- polar orthorhombic hafnium oxide (No. 29), complex of an Al-on-Hf substitution and an Y-on-Hf substitution, charge -1, spin 1/2, about C1 symmetry, nucleus: Hf with 7 O at 2.06 to 2.22 Å, 3.58 Å from the atom with the most spin: HSE06 hybrid DFT (remark: this charge is never the stable one; the electron may be partly the host's own; the isotropic part lacks core polarization) principal ¹⁷⁷Hf hyperfine value (smallest in size) -8.15 MHz, principal ¹⁷⁷Hf hyperfine value (middle in size) -8.79 MHz, principal ¹⁷⁷Hf hyperfine value (largest in size) -9.08 MHz